DFT (r2SCAN) predicts that an In atom (neighbours O at 2.09, 2.09, 2.13, 2.14 and 2.21 Å; nearest metal Ga at 3.04 Å; 5.07 Å from the defect) at an O vacancy (charge +1; the missing O was bonded to 3 In and 1 Zn; nearest metals In at 2.1 Å, Zn at 2.2 Å, In at 2.6 Å, In at 3.1 Å and In at 3.3 Å) in amorphous InGaZnO4 (cooled at 3 K/ps) (remark: a learned potential made the glass; it may ionize in a larger cell; this form is never the stable one in HSE06) has a site-projected s spin magnetisation (PAW sphere) of 0.010 electrons, an on-site p spin magnetisation within the PAW radius of 0.002 electrons and an on-site d spin population (PAW sphere) of 0.001 electrons. DFT (r2SCAN) gives a Ga atom (neighbours O at 1.84, 1.86, 1.86, 1.94 and 2.10 Å; nearest metal Ga at 2.87 Å; 4.7 Å from the defect) at an O vacancy holding one H (charge 0; as H on metal; the missing O was bonded to 3 Ga; nearest metals Ga at 1.4 Å, Ga at 1.8 Å, Ga at 2.6 Å, Ga at 3.4 Å and Ga at 3.5 Å) in Ga2O3 in the amorphous state (remark: a learned potential made the glass; this form is never the stable one in HSE06) a site-projected s spin magnetisation (PAW sphere) of 0.003 electrons, an on-site p spin magnetisation within the PAW radius of 0.004 electrons and an on-site d spin population (PAW sphere) of 0.001 electrons.